Calculated properties

InP in F-43m, Al on In's site at the In core of the 30° Shockley partial, Burgers vector 1/6⟨112⟩, line along ⟨110⟩, glide plane (111), core structure: glide set, with its core atoms paired along the line, one defect per 16.7 Å of line
functional: r²SCAN
shortest interatomic distance from Al in the bulk crystal (charge state 0): 2.40 Å
Löwdin charge of Al in the bulk, charge state 0: 0.41 e
relaxation volume in the bulk, charge state 0: -12.1 Å3